Crystal, Symmetry, Case, Theory, Remark, Result
amorphous InGaZnO4 quenched at 3 K/ps, -, "In atom (bonded to 6 O; 3.25 Å from the defect) at an O vacancy (charge +2; the missing O was bonded to 3 Ga; nearest metals Ga at 1.7 Å, Ga at 2.1 Å, Ga at 2.7 Å, Ga at 2.7 Å and In at 3.3 Å)", r2SCAN, "such values missed their lab check, which had only other elements; a learned potential made the glass; includes a lasting rearrangement of the glass", ¹¹⁵In NMR quadrupolar coupling parameter C_Q -138 MHz; asymmetry ηQ of the quadrupole coupling tensor 0.45
Mo adatom on free-standing monolayer 2H-MoS2, -, -, HSE06, -, most stable charge state for EF at midgap 1 e; highest stable charge state 1 e; lowest thermodynamically stable charge state 0.00 e
amorphous HfO2 on amorphous In2O3, -, interface #2, r2SCAN, one small model of the interface; the same calculation in HSE06 missed its lab check, "VBO, E_VBM(a-In2O3) − E_VBM(a-HfO2) -0.04 eV; conduction band offset, EC(a-HfO2) − EC(a-In2O3) 3.36 eV"
amorphous phase of In-Ga-Zn-O with 1:1:4 cation stoichiometry, -, "O atom (neighbours Zn at 1.95 Å (which has 3 O), Zn at 1.98 Å (4 O), Zn at 1.99 Å (4 O), In at 2.24 Å (6 O); 3.02 Å from the defect) at an O vacancy (charge +1; the missing O was bonded to 1 In and 2 Zn; nearest metals Zn at 1.6 Å, Zn at 1.7 Å, Zn at 2.7 Å, In at 3.0 Å and In at 3.1 Å)", LAK on r²SCAN geometries, not checked against measurements; a learned potential made the glass; it may ionize in a larger cell; this form is never the stable one in HSE06, ¹⁷O isotropic hyperfine coupling constant -75.5 MHz; principal ¹⁷O HFCC (smallest in magnitude) -64.2 MHz; principal value of A(¹⁷O) with the second-largest magnitude -64.5 MHz; oxygen-17 principal hyperfine parameter A of largest magnitude -97.8 MHz
aqueous [Mn(OH)3(H2O)3] complex, -, "octahedral, S = 2", ωB97M-V/SMD//B3LYP-D4 with no outer waters, -, q_IAO(Mn) 1.65 e; IAO group charge averaged over the water ligands 0.08 e; mean IAO partial charge on the OH ligands -0.63 e; most positive H atomic charge (IAO) 0.437 e; spin density condensed to the manganese atom 3.86
"Ru (0001), bare", -, "reaction Ru(C6H6)(chd) → Ru(chd)* + C6H6* (Ru(C6H6)(chd) = (benzene)(1,3-cyclohexadiene)ruthenium) at a full inhibitor layer of butanethiol (bound by BuSH → C4H9S* + ½ H2; 5.7 per nm²), less one molecule per cell,, 1.57 nm² supercell, gas pressure 10 Pa", transition-state theory on optB88-vdW//r²SCAN+rVV10, "not checked against measurements; a structure isn't fully relaxed; an upper limit; from a constrained structure, not a true saddle; the final products' energy is unknown; the true top may be higher; with estimated vibrations", "log10 of the net rate per site in s⁻¹ at 150 °C, ignoring competing reactions -15.2; log10 of the net rate per site in s⁻¹ at 250 °C, ignoring competing reactions -12.7; log10 of the net rate per site in s⁻¹ at 350 °C, ignoring competing reactions -10.9"
the gas-phase dissociative electron attachment e⁻ + MoO2(OMe) → MoO2⁻ + OCH3, -, -, ωB97M-V//ωB97X-D3(BJ), not checked against measurements, 0 K thermochemical threshold energy 2.28 eV
amorphous In-Ga-Zn oxide (In:Ga:Zn = 1:3:6), -, "O atom (neighbours Ga at 1.85 Å (which has 4 O), Zn at 2.01 Å (4 O), Zn at 2.04 Å (3 O), Zn at 2.29 Å (4 O); 3.11 Å from the defect) at an O vacancy (charge 0; the missing O was bonded to 1 In and 2 Zn; nearest metals Zn at 1.6 Å, Zn at 1.7 Å, In at 1.9 Å, Zn at 3.0 Å and Zn at 3.0 Å)", HSE06 on r²SCAN geometries, such values missed their lab check; a learned potential made the glass, ¹⁷O quadrupolar coupling constant C_Q 3.21 MHz; asymmetry ηQ of the quadrupole coupling tensor 0.76
"H-covered Si(001)-2×1, strained by +3.0% in its plane", -, "reaction H* + H* → H2(g) (recombinative desorption) with one atom from each of two neighbouring top atoms that aren't dimerised (SiH-H and SiH-H), 2.51 nm² cell", transition-state theory on HSE06-D3(BJ)//r²SCAN+rVV10, r2SCAN+rVV10 missed its lab check on barriers; a lower path may exist, log10 of the rate constant in s⁻¹ at 400 °C -4.4; log10 of the rate constant in s⁻¹ at 600 °C 0.2; log10 of the rate constant in s⁻¹ at 800 °C 3.0; log10 of the rate constant in s⁻¹ at 1000 °C 5.0
interstitial O in amorphous In-Zn oxide (In:Zn = 2:1), -, "at a site where it rests at charge 0 as a peroxide ion, with O bonded to In at 2.18 Å, In at 2.28 Å, In at 2.38 Å, In at 2.59 Å, and O bonded to In at 2.23 Å, In at 2.33 Å, In at 2.49 Å", r2SCAN, "a learned potential made the glass; not checked against measurements, and a related check on crystals missed; a single hole may be bound too weakly; one site in one model; a lower form of another sort isn't counted", (0/−1) charge transition level below the CBM 0.35 eV; (−1/−2) charge transition level below the CBM 0.77 eV; (0/−1) charge transition level above the VBM 0.47 eV; (−1/−2) charge transition level above the VBM 0.05 eV
TaRhSi, Pnma, "r2SCAN-relaxed structure, b < a < c", r2SCAN, -, ballistic conductance per unit area across the (111) plane 0.151 ×10¹⁵ S/m²
Ca2Zn3Sn6, Cmcm, "at the r2SCAN equilibrium geometry, lattice constants ordered c < a < b", PBEsol, -, ballistic conductance per unit area across the (001) plane 0.266 ×10¹⁵ S/m²; ballistic conductance per unit area across the (100) plane 0.260 ×10¹⁵ S/m²; ballistic conductance per unit area across the (010) plane 0.167 ×10¹⁵ S/m²; ballistic conductance per unit area across the (110) plane 0.258 ×10¹⁵ S/m²; ballistic conductance per unit area across the (101) plane 0.260 ×10¹⁵ S/m²; ballistic conductance per unit area across the (011) plane 0.264 ×10¹⁵ S/m²